{"compound": "fluorite-type silica", "method": "LDA", "remark": "doubtful: it includes the strain energy of another functional's geometry", "energy relative to the Pa-3 structure [meV/atom]": 748.4}